* trigonal Hg1 Se3 Zn2 [P3m1], Fe dopant on a Zn site (Fe(Zn)) (site 4 of 4), substituted fraction x = 1/12: DFT-PBEsol (remark: doubtful: the moment doesn't fit the electron count, so bands are partly filled on this k-mesh) net spin moment of the cell 4.222 μB, largest spin moment on one atom 3.233 μB